Computed values

[PBEsol on HSE06 geometries] m-HfO2, interstitial copper atom neighboring magnesium replacing hafnium, charge 0, spin 1/2, about C1 symmetry, nucleus: O with 1 Cu at 1.90 Å, 2 Hf at 2.08 to 2.16 Å and 1 Mg at 2.27 Å, 1.9 Å from the atom with the most spin: isotropic part of the ¹⁷O hyperfine tensor = -28.2 MHz, anisotropic ¹⁷O hyperfine coupling constant b (A∥ = a + 2b) = -19.2 MHz, C_Q(¹⁷O) = -3.95 MHz, local spin population from Voronoi analysis = 0.117 electrons
[r2SCAN+rVV10] α-PbO2-type TiO2 with 4 P for Ti and 1 Ti vacancy in 12 formula units, lowest-energy config. found, stress σ = 0, s.g. P1 (remark: not checked against measurements; the α-PbO2-type cell is probably only metastable; the α-PbO2-type cell is partly reconstructed; the α-PbO2-type cell's phonons weren't tested): mean phosphorus–ligand distance = 1.531 Å, ECN of P = 4, mean titanium–ligand distance = 1.886 Å, ECN of Ti = 4.6
[HSE06+D3(BJ)] V_S–2H complex near the a-HfO2/monolayer MoS2 interface, defect depth 1.5 Å from interface 1, host monolayer MoS2 (remark: one site in one model; its depth differs with its charge): net magnetic moment (spin only) in charge state 0 = 2 μ_B, largest atomic Hirshfeld spin population, on Mo, charge state 0 = 0.66 μ_B
[HSE06 on r2SCAN geometries] amorphous In-Zn oxide (In:Zn = 2:1), O atom (bonded to 3 In and 1 Zn; 3.61 Å from the defect) at an O vacancy holding two H (charge 0; as two H on metals; the missing O was bonded to 1 In and 2 Zn; nearest metals Zn at 2.0 Å, In at 2.1 Å, Zn at 2.3 Å, In at 3.4 Å and In at 3.4 Å) (remark: such values missed their lab check; a learned potential made the glass; the sign means little, as η is near 1): electric quadrupole coupling constant C_Q of the O-17 nucleus = 0.52 MHz